Computed values

Task: estimate the HSE06 hybrid DFT result for aluminum atom replacing tungsten in a free-standing 2H-WSe2 monolayer (remark: not checked against measurements).
Answer: E_f (q = 0, fcc Al and bcc W references) 2.59 eV